Calculated properties

We ran DFT (r2SCAN) on orthorhombic CoFe2S3 in Imm2 and found that its maximum local magnetic moment is 3.15 μ_B and its magnetization is 0.00 T.